Simulation summary

DFT (PBEsol) run on Y4SnGeSe2 in P2/m finished: reflectance (589 nm) = 42.22 %, refractive index at 589 nm = 2.930, refractive index at 193 nm = 1.657, optical constant k at λ = 193 nm = 2.053
WC run on Al4Co3Pt in No. 123, uniaxial [110] strain of +1.5% finished: reflectance (589 nm) = 47.31 %, refractive index at 589 nm = 2.650, optical constant k at λ = 589 nm = 2.607, refractive index at 193 nm = 2.159, optical constant k at λ = 193 nm = 2.339
SCAN run on CHf3Mg in No. 221 finished: reflectance (589 nm) = 45.54 %, refractive index at 589 nm = 3.326, optical constant k at λ = 589 nm = 2.391, refractive index at 193 nm = 2.137, optical constant k at λ = 193 nm = 1.589
DFT (PBEsol) run on CCr2Ga MAX phase in No. 194, biaxially strained by -1% in the (0001) plane finished: reflectance (589 nm) = 49.09 %, refractive index at 589 nm = 4.262, optical constant k at λ = 589 nm = 2.408, refractive index at 193 nm = 1.622, optical constant k at λ = 193 nm = 3.280
DFT (PBEsol) run on rhombohedral AgBiSe2 in No. 166, P = 6 GPa finished: reflectance (589 nm) = 68.23 %, refractive index at 589 nm = 6.165, optical constant k at λ = 589 nm = 5.127, refractive index at 193 nm = 1.128, optical constant k at λ = 193 nm = 1.552
DFT (PBEsol) run on BiIn2LaSe4 in No. 10, biaxially strained by -2.4% in the (010) plane finished: reflectance (589 nm) = 47.38 %, refractive index at 589 nm = 3.702, optical constant k at λ = 589 nm = 2.456, refractive index at 193 nm = 0.968, optical constant k at λ = 193 nm = 1.969
revTPSS run on Pd5TeY in No. 123 finished: reflectance (589 nm) = 58.46 %, refractive index at 589 nm = 3.079, optical constant k at λ = 589 nm = 3.607, refractive index at 193 nm = 1.492, optical constant k at λ = 193 nm = 1.806
AM05 run on CrB-type BNb in No. 63, biaxially strained by +3% in the (010) plane finished: reflectance (589 nm) = 51.81 %, refractive index at 589 nm = 3.194, optical constant k at λ = 589 nm = 2.987, refractive index at 193 nm = 1.804, optical constant k at λ = 193 nm = 2.367
DFT (r2SCAN) run on Co2CuIn in P4/mmm finished: reflectance (589 nm) = 48.59 %, refractive index at 589 nm = 2.635, optical constant k at λ = 589 nm = 2.700, refractive index at 193 nm = 1.287, optical constant k at λ = 193 nm = 2.110
DFT (PBEsol) run on PtSnSr in No. 198 finished: reflectance (589 nm) = 57.74 %, refractive index at 589 nm = 2.342, optical constant k at λ = 589 nm = 3.316, refractive index at 193 nm = 1.284, optical constant k at λ = 193 nm = 1.592
DFT (r2SCAN) run on CrLa2MgO6 in No. 148, +1.6% biaxial strain parallel to (0001), zero out-of-plane strain finished: reflectance (589 nm) = 14.87 %, refractive index at 589 nm = 2.219, optical constant k at λ = 589 nm = 0.256, refractive index at 193 nm = 2.247, optical constant k at λ = 193 nm = 1.153
DFT (PBEsol) run on beta′-RuTa, uniaxial [001] strain of +1.5% finished: reflectance (589 nm) = 54.57 %, refractive index at 589 nm = 4.364, optical constant k at λ = 589 nm = 3.106, refractive index at 193 nm = 1.325
DFT (PBEsol) run on ordered W0.5Mo0.5Pd2 in No. 123 finished: reflectance (589 nm) = 57.47 %, refractive index at 589 nm = 2.578, optical constant k at λ = 589 nm = 3.383, refractive index at 193 nm = 0.988, optical constant k at λ = 193 nm = 2.270
hybrid DFT (HSE06) run on MnNa2Se4Sn in No. 82 finished: reflectance (589 nm) = 23.75 %, refractive index at 589 nm = 2.900, optical constant k at λ = 589 nm = 0.038, refractive index at 193 nm = 2.203, optical constant k at λ = 193 nm = 1.611
HSE06+BSE run on AlBiO3 in No. 12, biaxially strained by +1% in the (001) plane finished: reflectance (589 nm) = 17.13 %, refractive index at 589 nm = 2.412
SOGGA run on AgO6PdPt2 in No. 65, biaxially strained by +2.4% in the (001) plane finished: reflectance (589 nm) = 43.21 %, refractive index at 589 nm = 3.744, optical constant k at λ = 589 nm = 1.967, refractive index at 193 nm = 1.626, optical constant k at λ = 193 nm = 1.459